Calculated properties

According to DFT-HSE06, a (100) thin film of Rh₂V (≈10 Å thick, Rh → Cu substitution at the outermost Rh sites) has a work function of 4.55 eV.